DFT results

revTPSS run on Hf3Ge3N8 (R3), C atom occupying a N lattice site (next to 3 Hf), 6.25% C doping (remark: doubtful) finished: net spin moment of the cell = 1 μB, largest spin moment on one atom = 0.259 μB
PBE+D3(BJ) run on ZnGa2S4 (I-42m), (101) surface, 9.3 Å film finished: ionization energy = 6.1 eV
PBEsol run on ZrW3O8 (P1) finished: volume = 10 Å³/atom
LDA run on ordered AlSb0.75As0.25 (P-43m), Ge atom occupying a Sb lattice site, 1 out of 12 (remark: doubtful: it includes the strain energy of another functional's geometry) finished: substitution energy = 0.8 eV
rev-vdW-DF2 run on 3R-NbS2 (R3m) finished: volume = 19 Å³/atom
r2SCAN+D3(BJ)-ATM+SOC run on TlGa3Ge4Te4 (Cm) (remark: doubtful: it includes the strain energy of another functional's geometry) finished: energy of formation = -0.2 eV/atom
PBEsol run on AlSc2Mg, slab cut parallel to the (110) plane, ~7 Å thick, outermost Mg replaced by Zn finished: work function = 3.9 eV
PBEsol run on WGeSi (I4mm), Sn substituting for Ge, 1 in 9 finished: substitution energy = 1.2 eV
rev-vdW-DF2 run on PbBr2 (Cmce), sheet, 2 layers finished: electron affinity = 4.5 eV
PBE run on rock-salt TiN (Fm-3m), S substituting for N, 1 in 16 finished: lattice constant a = 4.303 Å, mean distance from the doped site to its 6 nearest neighbours = 2.340 Å, change in volume per atom = 3.834 %
vdW-DF-cx run on ordered In0.4Ga0.2Al0.4As (R3m), (11-20) slab, t_film = 4.1 Å finished: ionization energy = 5.3 eV
PBEsol+D3(BJ) run on In2PBr (Pmn21), (100) slab, t_film = 8.3 Å finished: electron affinity = 4.4 eV
HSE06@PBE run on MoSSe, sheet, under +1% of biaxial strain in its plane (remark: doubtful) finished: ionization energy = 5.5 eV
PET-MAD-S 1.6 (machine-learned potential) run on InZn5Mg6 (Imm2) finished: highest zone-centre vibration of the computed cell = 285.6 cm⁻¹
PBEsol run on CoSi2, slab cut parallel to the (110) plane, ~8 Å thick, outermost Si replaced by Ti finished: density of states within about 0.2 eV of the Fermi level = 0.753 states/eV per atom
r²SCAN run on Zr2VN3 (P-3m1) finished: density of states within about 0.4 eV of the Fermi level = 0.465 states/eV per atom, spin polarisation near the Fermi level = 29.19 %, largest spin moment on one atom = 1.120 μB
PBEsol run on Mo2WTa3 (Amm2), (010) slab, t_film = 4.8 Å finished: work function = 4.0 eV
PBEsol run on Ga2CdGeN4 (I-4), In atom occupying a Cd lattice site, +1.5% biaxial strain in the (001) plane, 1/4 doping finished: lattice constant a = 4.660 Å, lattice constant c = 9.142 Å, mean distance from the doped site to its 4 nearest neighbours = 2.158 Å, change in volume per atom = 0.712 %
PBEsol run on half-Heusler SnNiTi, Nb atom occupying a Ti lattice site, 1 out of 8 finished: substitution energy = 0.9 eV
PBE run on ordered Ge0.5Si0.5C (P3m1) finished: calculated band gap = 2.4 eV
PBE run on β-Ta2N, neutral N vacancy (site 1 of 2), cell size N_atoms = 27 finished: mean outward shift of the defect site's first shell of neighbours = -0.004 Å, largest shift of a host atom = 0.020 Å
PBEsol run on CsK3Pd2Cl8 (Fmmm) finished: energy of mixing from Cs2PdCl4 and K2PdCl4 in the P4/mmm structure = 5.692 meV/atom
PET-OMAD-S (machine-learned potential) run on Cu2S (I41/amd), P atom occupying a S lattice site, +0.75% biaxial strain in the (001) plane, 1/8 doping finished: substitution energy = 0.8 eV
LDA run on PtCs2Cl3F3 (Fmm2) finished: calculated band gap = 1.7 eV
r2SCAN+D3(BJ)-ATM run on Na5LiC6 (Imm2), (010) surface, 6.1 Å film finished: ionization energy = 4.8 eV
WC run on Al2SrSi2 (P-3m1), (11-20) slab, t_film = 6.3 Å finished: density of states within about 0.2 eV of the Fermi level = 0.264 states/eV per atom
r²SCAN run on AlGa2As3 (P3m1), (11-20) slab, t_film = 8.0 Å finished: surface energy = 0.8 J/m2
PBE run on Cr2MnS4 (I41/amd), Bi atom occupying a Mn lattice site, 1 out of 4 (remark: doubtful: the moment doesn't fit the electron count, so bands are partly filled on this k-mesh) finished: net spin moment of the cell = 9.667 μB, largest spin moment on one atom = 4.190 μB
PBE+D3(BJ) run on InGa2AlSb4 (R3m), (11-20) surface, 11.0 Å film finished: ionization energy = 4.6 eV
r²SCAN run on AlGa2Sb3 (C2221), Mg atom occupying a Ga lattice site (site 1 of 2), 25% Mg doping finished: lattice constant a = 6.149 Å, lattice constant b = 18.86 Å, lattice constant c = 6.164 Å, mean distance from the doped site to its 4 nearest neighbours = 2.773 Å, change in volume per atom = 2.493 %
revPBE run on CoFeO2 (P4/mmm), (110) slab, t_film = 6.3 Å (remark: not the ground state) finished: work function = 3.5 eV
PET-OMAD-S (machine-learned potential) run on InGa7As7Se (P1), close pair finished: interaction energy of the pair (negative for attraction) = 0.327 eV